Calculated properties

r²SCAN ΔSCF on r²SCAN+rVV10 geometries predicts that a surface Hf atom (bonded to 6 O, and to Br of the adsorbate; 1.8 Å below the adsorbate-free surface's top heavy atom; one of 3 alike) beside reacted HfBr4 (split into Br3Hf (on Hf and O) and Br (on Hf)) on hydroxylated m-HfO2(-111) slab with 2.3 singly coordinated and 2.3 bridge-bonded OH groups per nm² of surface (at a coverage of 0.76/nm²) (remark: its lab check passed, but had no case like this; other products may be lower; less sure for a transition metal in a compound) has a Hf 4f7/2 core-level shift with respect to the substrate line of 0.13 eV, an initial-state contribution to the Hf 4f7/2 core-level shift relative to the substrate peak of 0.15 eV and a ΔBE_final(Hf 4f7/2) vs. substrate peak of -0.02 eV.